At the LAK level, Ge2ZrSnO6 [R3m, #160] shows an electron effective mass of 0.73 m₀.
At the DFT (PBEsol) level, Na2TaNbO6 [R3] (+1% uniaxial strain along [0001], other dimensions held) shows an electron effective mass of 0.74 m₀.
At the DFT (PBEsol) level, CaGe6N8 [Imm2, #44] (remark: doubtful) shows an electron effective mass of 0.75 m₀.
According to DFT (PBE), Sn2CO6 [C222] (at 6 GPa) has an electron effective mass of 0.38 m₀.
According to PBE+D3(BJ), silver tetrachlorogallate (AgGaCl4) [C2/m, #12] has an electron effective mass of 0.49 m₀.
According to DFT (PBEsol), CdZn4Se5 [R3m, #160] (-1% biaxial strain in the (0001) plane) has an electron effective mass of 0.08 m₀.
At the DFT (PBE) level, Mg4Bi2O9 [P-3c1, #165] shows an electron effective mass of 0.26 m₀.
According to rev-vdW-DF2, hexagonal boron nitride (-2% biaxial strain in the (0001) plane) has an electron effective mass of 0.52 m₀.
According to r2SCAN meta-GGA, WSSe [P-6m2, #187] (+1% biaxial strain in the (0001) plane) has an electron effective mass of 0.43 m₀.
At the DFT (PBEsol) level, SrPbZr2O6 [I-42m, #121] (remark: doubtful) shows an electron effective mass of 0.50 m₀.
According to r2SCAN meta-GGA, CsSnClIBr [P4/mmm, #123] (+2.4% uniaxial strain along [100], other dimensions held) has an electron effective mass of 0.12 m₀.
According to r2SCAN meta-GGA, SnSiGeO6 [P1, #1] (-3% biaxial strain in the (001) plane) has an electron effective mass of 0.46 m₀.